Computed values

| crystal | case | method | remark | defect level (+2/+1) above EV of a-La2O3 [eV] |
|---|---|---|---|---|
| V_O complex with 2 N replacing 2 neighboring O, near the a-La2O3/a-SiO2 interface | d_int = 1.8 Å (in a-La2O3, from interface #1) | TASK | one site in one model; a metastable level in HSE06; the glass itself may hold the carrier; involves a charge at which two N have bonded as N2 or its anion; the defect moves or rebonds away from this site; includes a wider rearrangement of the stack; an unsure charge correction; the same calculation in HSE06 missed its lab check | 4.10 |